Q: What does RPBE//r2SCAN+rVV10 give for the etch step (*O)2SiF(OH) + HCl(g) → (*O)SiClF(OH) + *OH (HCl breaking the Si-O back bond) on hydroxylated low-quartz SiO2(0001) with 9.7 geminal Si-OH per nm² (lateral cell area of 1.44 nm²) (remark: r2SCAN+rVV10 missed its lab check on barriers; a higher saddle may lie on the way; the saddle covers only part of the step)?
A: The activation energy Ea, referenced to the adsorbed state is 1.92 eV, the ETS − E_separated reactants is 1.95 eV, the reverse activation energy is 0.75 eV and the max_(i<j) (Ej − Ei) along the reaction path is 1.95 eV.

Task: estimate the HSE06-D3(BJ)//r2SCAN+rVV10 with a ωB97M-V cluster correction result for the etch step (*Si)GeH(OH)2 + HF(g) + H2O(g) → *SiH + GeHF(OH)2(g) + H2O(g) (HF breaking the last Ge-Si back bond, with H2O as the proton's relay) on slab of Si(111) whose top-layer atoms are each capped with one H (periodic slab with a lateral area of 1.15 nm²) (remark: r2SCAN+rVV10 missed its lab check on barriers).
Answer: forward barrier from the adsorbed state 2.02 eV, energy of the transition state with respect to the infinitely separated reactants 1.01 eV, activation energy of the reverse reaction starting from the adsorbed products 1.92 eV and overall energy barrier (largest increase from any state to a subsequent one, including desorption) 2.04 eV

Task: estimate the optB88-vdW//r2SCAN+rVV10 result for the reaction N-H* + Hf(OiPr)4 → N-Hf(OiPr)3* + iPrOH (Hf(OiPr)4 = tetraisopropoxohafnium) on a-Si3N4 surface bearing 4.3 NH2 groups and 4.3 NH groups per nm² (lateral cell area: 2.33 nm²) (remark: r2SCAN+rVV10 missed its lab check on barriers; its edge-sharing tetrahedra may be unusually reactive; one patch of a glass that a learned potential made; the slab has a lower form).
Answer: activation energy Ea referenced to the adsorbed state 0.91 eV and energy of the transition state with respect to the separated reactants -1.27 eV

Task: estimate the rev-vdW-DF2//r2SCAN+rVV10 result for the ligand transfer F* + Hacac → acac* + HF, which hands acac to a top Hf atom (originally bonded to 5 F and 1 O) on amorphous HfO2 (6.7 F nm⁻²) (lateral cell area of 1.19 nm²) (remark: r2SCAN+rVV10 missed its lab check on barriers; a higher saddle may lie on the way; one patch of a glass that a learned potential made; the barrier may be largely the molecule's release from another site; the saddle may be that of another motion; the surface is metastable, as it has a lower form).
Answer: activation energy Ea, referenced to the adsorbed state 1.15 eV, ETS − E_separated reactants -0.23 eV and barrier for the reverse step, starting from an intermediate 0.50 eV